Within transition-state theory on optB88-vdW//r2SCAN+rVV10, tetrakis(dimethylamido)hafnium adsorbed on a full inhibitor layer of (3-aminopropyl)triethoxysilane (bound by APTES → SiC7H18NO2* + C2H5O*; 1.3 per nm²), less one molecule per cell, on bare W(110) (1.48 nm² cell, gas at 10 Pa) (remark: not checked against measurements; the inhibitors move aside, over an unknown barrier; with estimated vibrations) is found to have a log10(equilibrium coverage) of the molecularly adsorbed species at 250 °C, as a fraction of sites and with reactions neglected of 0.0. Within transition-state theory on r2SCAN+rVV10, H2O adsorbed on a full inhibitor layer of 2,2,6,6-tetramethyl-3,5-heptanedione (enol) (bound by Hthd → C11H19O2* + ½ H2; 1.9 per nm²) on bare Ru(0001) surface (supercell area 1.57 nm², p_gas = 10 Pa) (remark: this method missed its lab check on layers' densities and losses; the reference surface relaxed to a lower form) is found to have a log10(equilibrium coverage) of the molecularly adsorbed species at 250 °C, as a fraction of sites and with reactions neglected of -0.2.